Q: What does PBE give for trigonal scandium lutetium titanium oxide ScLuTi$_{2}$O$_{6}$ [#164]?
A: The density is 5.673 g/cm^3, the nearest-neighbor distance averaged over all atoms is 2.033 Å, the length of lattice vector a is 3.385 Å, the unit cell dimension c is 12.15 Å and the mean distance d$_{avg}$ of the 5 nearest atoms from the Ti site is 1.984 Å.

Task: estimate the PBE result for tetragonal In$_{2}$CO [#123] (-1% (001) biaxial strain).
Answer: average band velocity magnitude at E$_{F}$ 8.135 10⁵ m/s, strain energy 2.141 meV atom⁻¹ and mean in-plane stress σ$_{∥}$ (positive = tensile) -2.371 GPa

Task: estimate the PBE result for a two-dimensional crystal of Hf$_{3}$Se$_{5}$Te (uniaxial Δa/a$_{0}$ = +0.8%, with a the shortest lattice vector).
Answer: theoretical minimum vertical band gap 1.239 eV

Q: What does PBEsol give for tetragonal scandium gallium nitride ScGaN$_{2}$ [#123]?
A: The E − E(R$\bar{3}$m ordering) is 59.00 meV atom⁻¹.

Task: estimate the r2SCAN result for FeCo4Ni [P3m1] (+0.5% biaxial strain in the (0001) plane).
Answer: electronic density of states near the Fermi level (within about 0.2 eV) 0.653 states/eV per atom, spin polarization near the Fermi level -61.15 % and maximum site-projected spin moment 2.715 Bohr magnetons

Task: estimate the PBE result for hexagonal tin germanide SnGe [#186] (under uniaxial strain of -1.2% in the [0001] direction).
Answer: electronic density of states near the Fermi level (within about 0.2 eV) 0.034 states/eV per atom

Q: What does HSE06 give for cubic Sr2Si [Fm-3m]?
A: The theoretical minimum vertical band gap is 0.778 eV.

Task: estimate the PBE result for Ge2SiC [R3m].
Answer: length of lattice vector a 3.503 Å, unit cell dimension c 18.43 Å, density 4.713 g/cm^3, nearest-neighbor distance averaged over all atoms 2.128 Å, shortest bond length from C to its first coordination sphere 2.041 Å and distance from C to its farthest first-shell neighbor 2.087 Å

Task: estimate the PET-OMAD-S (machine-learned potential) result for AgCu2Al6 [P2/m].
Answer: formation energy 0.05 eV per atom

Q: What does PBEsol give for a sheet of ZnGa2S4?
A: The ionisation energy is 5.22 eV.

Task: estimate the PBEsol result for rutile SnO$_{2}$ [#136] (under uniaxial strain of +1.5% in the [001] direction).
Answer: strain energy 2.410 meV atom⁻¹ and uniaxial stress (tension positive) 4.275 GPa

Task: estimate the MACE-MPA-0 (machine-learned potential) result for orthorhombic potassium iron hafnium oxide KFeHf$_{2}$O$_{6}$ [#38] (remark: not the ground state; without LO-TO splitting).
Answer: highest phonon wavenumber at q = 0 (without LO–TO splitting) 750 1/cm

Task: estimate the r2SCAN+SOC result for NbRe3S4Te4 [R3m].
Answer: electronic density of states near the Fermi level (within about 0.4 eV) 0.366 states/eV per atom

Q: What does HSE03 give for a sheet of SnPtTe4?
A: The EA is 4.87 eV.

Q: What does PBE+U give for orthorhombic FeSbO$_{4}$ [#22] (+2.4% (100) biaxial strain)?
A: The maximum site-projected spin moment is 4.226 Bohr magnetons.

Task: estimate the PET-OMAD-S (machine-learned potential) result for rhombohedral scandium yttrium gallium nitride Sc$_{3}$Y$_{2}$GaN$_{6}$ [#146].
Answer: elastic constant C$_{44}$ 98.48 GPa, ν$_{H}$ 0.324, aggregate compressional wave velocity V$_{P}$ 7.005 km/s, shear sound speed (polycrystalline) 3.578 km/s and Debye temperature Θ$_{D}$ from the average sound velocity 494.6 K

Task: estimate the LDA result for monoclinic scandium tantalum niobium oxide Sc$_{2}$TaNbO$_{8}$ [#3] (under uniaxial strain of -2.4% in the [100] direction) (remark: doubtful).
Answer: direction-averaged hole mass m$_{h}$ (harmonic mean) 1.226 m_0

Task: estimate the rev-vdW-DF2 result for CdCl2-type NiCl$_{2}$ (remark: without LO-TO splitting).
Answer: highest phonon wavenumber at q = 0 (without LO–TO splitting) 261 1/cm

Q: What does PET-OMat-S (machine-learned potential) give for monoclinic scandium indium nitride Sc$_{5}$InN$_{6}$ [#12] (-0.5% (100) biaxial strain)?
A: The strain energy is 0.800 meV atom⁻¹ and the mean in-plane stress σ$_{∥}$ (positive = tensile) is -2.158 GPa.

Q: What does PBE give for hexagonal intermetallic ZrCr$_{6}$AlSn$_{5}$ [#187]?
A: The maximum site-projected spin moment is 0.000 Bohr magnetons.

Q: What does PBEsol give for orthorhombic LiHS [#40] (strained +6.75% in shear between [001] and [010]) (remark: without LO-TO splitting)?
A: The highest phonon wavenumber at q = 0 (without LO–TO splitting) is 2548 1/cm.

Q: What does WC give for 9R Li [R-3m]?
A: The electronic density of states near the Fermi level (within about 0.4 eV) is 0.468 states/eV per atom.

Q: What does HSE06 give for a sheet of Zr2S2SeTe (on the lattice of Mo2S2SeTe) (remark: doubtful: this k-mesh is coarse for a metal)?
A: The vacuum work function is 4.77 eV.

Q: What does PBEsol give for orthorhombic intermetallic KEuPd$_{5}$Zn$_{5}$ [#35] (keeping the KEuPd$_{5}$Cu$_{5}$ lattice)?
A: The maximum site-projected spin moment is 6.491 Bohr magnetons.